First-principles data

Q: What does r2SCAN+rVV10 give for Ge1 Se6 Si2 in C2/c?
A: The elongation of the equilibrium crystal shape is 1.19, the degree of flatness of the equilibrium particle shape is 1.4, the Wulff-shape surface energy Σγ_hkl A_hkl/ΣA_hkl is 0.42 J m⁻², the 5 nm particle formation energy is -0.291 eV per atom and the sphericity of the equilibrium crystal shape is 0.90.